DFT results

At the r2SCAN meta-GGA level, ScMnRu2C (P4/mmm) shows a mean Bader basin volume V_Bader of Sc of 10.1 Å3, a mean Bader basin volume V_Bader of Mn of 11.7 Å3, a mean Bader basin volume V_Bader of Ru of 17.9 Å3 and a mean Bader basin volume V_Bader of C of 8.4 Å3.
According to r²SCAN+rVV10, Pb3Bi2Po2S4 (No. 166) has a mean Bader basin volume V_Bader of Pb of 24.6 Å3, a mean Bader basin volume V_Bader of Bi of 26.2 Å3, a mean Bader basin volume V_Bader of Po of 41.7 Å3 and a mean Bader basin volume V_Bader of S of 28.0 Å3.
According to r2SCAN meta-GGA, YCoSn (Pnma) has a mean Bader basin volume V_Bader of Y of 16.5 Å3, a mean Bader basin volume V_Bader of Co of 18.3 Å3 and a mean Bader basin volume V_Bader of Sn of 28.5 Å3.
At the r2SCAN meta-GGA level, SrNi12Si6 (No. 166) shows a mean Bader basin volume V_Bader of Sr of 17.9 Å3, a mean Bader basin volume V_Bader of Ni of 13.1 Å3 and a mean Bader basin volume V_Bader of Si of 11.4 Å3.